Compound, Space group, Theory, Result
orthorhombic SrScO3, "Pnma, No. 62", DFT (PBE), volume 14 Å³ per atom
KMgAlP2, C2/m, LAK, energy above competing phases 34 meV/atom